DFT results

Formula  Space group  Theory  Intensity reflection coefficient at 450 nm [%]  Intensity reflection coefficient at 550 nm [%]  Intensity reflection coefficient at 633 nm [%]  Intensity reflection coefficient at 650 nm [%]
ScAg2Sn  Pmmn, No. 59  r2SCAN meta-GGA  47  55  58  58
Y5HfAs6  C2/m, No. 12  r2SCAN meta-GGA  38  38  37  37
Ti3Pd2Al3  Immm, No. 71  r2SCAN meta-GGA  49  55  56  57
Cu3Zn  Imm2  r2SCAN meta-GGA  65  78  84  85